PBEsol ΔSCF on r2SCAN+rVV10 geometries gives a C atom (in C4H9AlO; bonded to 2 H and Al) of the adsorbed product of the step O-AlMe(OiPr)* + H → O-Al(OiPr)(CH2)* + H2 (earlier: AlMe2(OiPr) monomer binds at O-H and loses Me as CH4) on α-cristobalite SiO2(101) slab with single (Q3) silanols at a coverage of 4.9 nm⁻² (coverage 0.61 × 10¹⁴ cm⁻²) (remark: its lab check passed, but had no case like this; the product may have lower forms; about the mean of a spin-split line) a C 1s core-level binding energy (CLBE, from the surface's pre-adsorption vacuum level, aligned to one measured peak) of 290.07 eV.

r2SCAN ΔSCF on r2SCAN+rVV10 geometries gives a C atom (in C4H10AlO; bonded to 3 H and C; one of 2 alike) of reacted AlMe2(OiPr) (split into C4H10AlO (on Ru) and CH3 (on Ru)) on bare Ru(0001) surface (coverage 0.99 × 10¹⁴ cm⁻²) (remark: its lab check passed, but had no case like this; other products may be lower; a charge-transfer final state, so the main line may lie higher) a C 1s BE (vs. EF, one-point calibration to experiment) of 284.91 eV.

r2SCAN ΔSCF on r2SCAN+rVV10 geometries gives a C atom (bonded to H and 2 C; one of 3 alike) of intact adsorbed benzaldehyde on bare Cu(111) surface (coverage 1.14 × 10¹⁴ cm⁻²) (remark: its lab check passed, but had no case like this) a C 1s BE (vs. EF, one-point calibration to experiment) of 284.30 eV.

r2SCAN ΔSCF on r2SCAN+rVV10 geometries gives a C atom (bonded to F and 2 C, and to Hf of the surface) of intact adsorbed hexafluorobutadiene on hydroxylated monoclinic HfO2(-111) surface (2.3 terminal OH/nm², 2.3 bridging OH/nm²) (coverage 0.76 × 10¹⁴ cm⁻²) (remark: its lab check passed, but had no case like this; a bond of the surface opens) a C 1s core-level binding energy (CLBE, from the surface's pre-adsorption vacuum level, aligned to one measured peak) of 290.86 eV.

r2SCAN ΔSCF on r2SCAN+rVV10 geometries predicts that a C atom (in CHO2; bonded to H and 2 O) of reacted HCOOH (split into CHO2 (on Mo) and H (on O)) on Mo(110) with half a monolayer of O adsorbed at three-fold hollows in a (2×1) pattern (coverage 0.89 × 10¹⁴ cm⁻²) (remark: other products may be lower) has a C 1s BE (vs. EF, one-point calibration to experiment) of 287.06 eV.

HSE06 ΔSCF on r2SCAN+rVV10 geometries gives a C atom (in C5H3F6O2; bonded to 2 C and O) of reacted hexafluoroacetylacetone (enol) (turned into C5H3F6O2 (with H from the slab, on Si)) on Si(100)-(2×1), with one H on each dimer atom (coverage 0.85 per nm²) (remark: its lab check passed, but had no case like this; other products may be lower) a C 1s core-level binding energy (CLBE, from the surface's pre-adsorption vacuum level, aligned to one measured peak) of 291.73 eV.

PBEsol ΔSCF on r2SCAN+rVV10 geometries gives a C atom (bonded to H and 2 C; one of 5 alike) of intact adsorbed MgCp2 on bare (0001) surface of α-Al2O3 (coverage 0.73 × 10¹⁴ cm⁻²) (remark: its lab check passed, but had no case like this; partly dissociated, with a bond stretched by over 18%) a C 1s core-level binding energy (CLBE, from the surface's pre-adsorption vacuum level, aligned to one measured peak) of 289.02 eV.

PBEsol ΔSCF on r2SCAN+rVV10 geometries predicts that a C atom (bonded to 3 F and C) of intact adsorbed CF3COOH on clean C54 TiSi2(001) surface (coverage 0.64 × 10¹⁴ cm⁻²) (remark: its lab check passed, but had no case like this; the thin slab distorts; the surface is metastable, as it has a lower form) has a C 1s BE (vs. EF, one-point calibration to experiment) of 292.23 eV.